Q: What does DD-PBE0 on HSE06 geometries give for Au_Ge in Ge-I (at the measured lattice, charge -2, spin 1/2, about Cs symmetry, nucleus: Ge with 4 Ge at 2.45 to 2.46 Å, 2.45 Å from the atom with the most spin, mean of 2 alike) (remark: sensitive to the k-mesh; the isotropic part lacks core polarization)?
A: The isotropic component of the germanium-73 hyperfine tensor is -8.54 MHz and the b(⁷³Ge) (hyperfine tensor with A∥ = a + 2b) is -1.32 MHz.